LaRu₂FeO₆ [R3]; PET-OMat-S (machine-learned potential); stiffness matrix element C44 48.54 GPa; isotropic Poisson ratio (VRH) 0.380; polycrystalline P-wave velocity 5.753 km s⁻¹; speed of sound (shear waves, polycrystal) 2.532 km s⁻¹; θD^el 373.1 K